DFT results

PBE0-D3(BJ)//ωB97X-D3(BJ) run on the gas-phase dissociative electron attachment e⁻ + MoCl2I → MoClI⁻ + Cl (remark: not checked against measurements) finished: thermochemical threshold at 0 K = 1.28 eV
HSE06 hybrid DFT run on wurtzite AlN with Y on 8.33% of the cation sites, stress-free, one quasi-random Al44Y4N48 cell finished: longitudinal acoustic velocity along c (open circuit) = 10.09 km s⁻¹
B3LYP-D4/C-PCM run on SiO2 cluster model Si(OSiH3)2F-OSiH3 at the first transition state of its HF-facilitated Si–O hydrolysis in water, 3 further explicit waters, etchant at 1 mol/L, associative path; at this point: Si-O forms finished: Si(central)–O(leaving) bond length = 1.640 angstrom, magnitude of the imaginary frequency ν‡ = 110 1/cm, bond-forming Si–O distance = 2.281 angstrom, ∠(incoming group···central atom–leaving group) = 83 degrees
ωB97M-V//ωB97X-D3(BJ) run on gaseous ZrI3, name: zirconium triiodide finished: IP_vert = 7.63 eV
harmonic transition-state theory on rev-vdW-DF2 run on CH3CH* dissociation to CH3C* + H* at the (111) surface of iridium (remark: this method missed its lab check on barriers; the saddle is mainly another motion than the bond's breaking) finished: log10 of the rate constant of the forward reaction in s⁻¹ at 200 °C = 12.3, log10 of the rate constant of the forward reaction in s⁻¹ at 300 °C = 12.4, log10 of the rate constant of the forward reaction in s⁻¹ at 400 °C = 12.4, common logarithm of the rate constant of the back reaction in s⁻¹ per site, at 300 °C and unit coverages = 2.9
r²SCAN with HSE06 band edges run on diamond-cubic germanium, substitutional bromine impurity (BrGe), optimal growth conditions for doping, Br at -1.08 eV and Ge at 0 eV on a chemical-potential scale where the pure elements are 0 (remark: an unsure finite-size correction; not converged with the cell's size; not checked against measurements) finished: charge-state -1 formation energy (E_F at the VB maximum) = 4.58 eV
HSE06 ΔSCF on r²SCAN+rVV10 geometries run on fluorinated monoclinic HfO2(001), with 7.6 bridging F per nm², O atom (bonded to Mo, and to Hf of the surface) of intact adsorbed MoO2Cl2, coverage 0.95 per nm² (remark: its lab check passed, but had no case like this; one of several forms of this termination; the surface is metastable, as it has a lower form; partly dissociated, with a bond stretched by over 18%) finished: binding energy E_b of the oxygen 1s level with respect to the vacuum level of the surface without adsorbates (calibrated to one measured line) = 536.96 eV, O 1s relative binding energy (substrate line set to zero) = 0.48 eV
rev-vdW-DF2 run on the reaction Rh(CH3C(CH2)CH3)Cl2* → RhCl2* + CH3C(CH2)CH3* on Al/Rh-terminated RhAl(110) (remark: this method missed its lab check; no saddle, as the path falls straight to the products) finished: peak energy of the proposed reaction pathway with respect to the adsorbed reactant = 0.38 eV
unimolecular rate theory on PBE0-D3(BJ) run on gaseous MoCp(CO)2(NO), 10 Pa in N2 diluent (100 Pa) (remark: the same calculation in ωB97M-V missed its lab check on main-group rates; a ground state's spin is unsure) finished: log k upper limit (base 10, k in s⁻¹) for total one-step unimolecular decomposition at 100 °C = -13.9, log k upper limit (base 10, k in s⁻¹) for total one-step unimolecular decomposition at 200 °C = -7.1, log k upper limit (base 10, k in s⁻¹) for total one-step unimolecular decomposition at 300 °C = -2.7, log k upper limit (base 10, k in s⁻¹) for total one-step unimolecular decomposition at 400 °C = 0.4, conservative (lower-bound) decomposition temperature, total one-step unimolecular rate of 0.01 s⁻¹ = 320 °C
transition-state theory on optB88-vdW//r²SCAN+rVV10 run on bare Mo(110), bis(ethylcyclopentadienyl)ruthenium adsorbed on a full inhibitor layer of pyridine (bound by pyridine → C5H4N* + ½ H2; 4.6 per nm²), 1.54 nm² cell (remark: not checked against measurements; with estimated vibrations) finished: molecular desorption activation energy from the local Arrhenius slope at 250 °C = 0.82 eV, log10 k_des (k_des in s⁻¹) for desorption of the intact molecule at 150 °C = 8.4, log10 k_des (k_des in s⁻¹) for desorption of the intact molecule at 250 °C = 10.3, log10 k_des (k_des in s⁻¹) for desorption of the intact molecule at 350 °C = 11.6
r²SCAN+rVV10 run on AlN(10-10), with one F on each top Al and one H on each top N, after replacing 3.2 N per nm² by 3 F each, 0.93 nm² slab cell (remark: a rebuilt layer, which a real surface needn't reach) finished: ⟨q_Bader⟩ before modification, lifted surface Al bonded to 3 added F = 2.53 e, average Bader charge after modification on lifted surface Al bonded to 3 added F = 2.64 e
HSE06 on r²SCAN geometries run on amorphous ternary oxide containing gallium and zinc in a mole ratio of 1 to 5, O atom (bonded to 1 Ga and 2 Zn; 2.83 Å from the defect) at interstitial H (charge -1; as H on metal; nearest metals Zn at 1.7 Å, Zn at 1.8 Å, Zn at 2.6 Å, Zn at 3.3 Å and Zn at 3.3 Å) (remark: such values missed their lab check; a learned potential made the glass; usually not the lowest form at this charge) finished: oxygen-17 quadrupolar coupling C_Q = -4.76 MHz